First-principles data

SnTe2Se6 in C2/m (300 K) was studied in r²SCAN+rVV10, where its lattice component of thermal conductivity (κ_l) equals 2.7 W/mK, its monoisotopic lattice thermal conductivity equals 2.8 W/mK, its lattice thermal conductivity at a grain size of 100 nm equals 1.9 W/mK, its lattice thermal diffusivity equals 1.9 mm²/s, its C_V equals 1.47 MJ/(m³ K) and its anharmonic linewidth/frequency (heat-capacity-weighted, %) equals 5.0.
ScIn(AsO4)2 in I-4m2 was studied in r2SCAN (remark: signs depend on the cell's orientation), where its electrooptic constant r51 equals -1.83 pm/V and its electrooptic constant r13 equals -0.71 pm/V.
Within HSE06 + SOC, hole transport in OsGe2 in C2/m is found to have a maximum PF/τ at 300 K with a Seebeck coefficient of at least 100 μV/K in magnitude of 13 ×10¹⁰ W/(m K² s).
Within HSE06 + SOC, holes in ZrSnF6 in P2/c is found to have a S (600 K, doping 1e+18 cm⁻³) of 677 uV/K, a S (600 K, doping 1e+19 cm⁻³) of 479 uV/K, a S (600 K, doping 1e+20 cm⁻³) of 288 uV/K and a S (600 K, doping 1e+21 cm⁻³) of 132 uV/K.